Simulation summary

CdZnSi2P4 in I-4 / DFT-r2SCAN / highest phonon frequency: 508 cm-1 / highest longitudinal phonon frequency at gamma: 508 cm-1 / mean phonon frequency: 275 cm-1 / Debye temperature of the mean phonon frequency: 528 K / widest phonon gap: 51 cm-1 / zero point energy: 51.2 meV/atom
Zn$_2$GeSe$_4$ in I$\bar{4}$2m / DFT-r2SCAN / highest phonon frequency: 291 cm-1 / highest longitudinal phonon frequency at gamma: 291 cm-1 / mean phonon frequency: 157 cm-1 / Debye temperature of the mean phonon frequency: 301 K / widest phonon gap: 22 cm-1 / zero point energy: 29.2 meV/atom
SrGe2P2 in P42mc / DFT-r2SCAN / highest phonon frequency: 385 cm-1 / highest longitudinal phonon frequency at gamma: 380 cm-1 / mean phonon frequency: 194 cm-1 / Debye temperature of the mean phonon frequency: 371 K / widest phonon gap: 36 cm-1 / zero point energy: 36.0 meV/atom
MgHo$_2$Se$_4$ spinel / r²SCAN+rVV10 / highest phonon frequency: 289 cm-1 / highest longitudinal phonon frequency at gamma: 289 cm-1 / mean phonon frequency: 142 cm-1 / Debye temperature of the mean phonon frequency: 273 K / widest phonon gap: 31 cm-1 / zero point energy: 26.5 meV/atom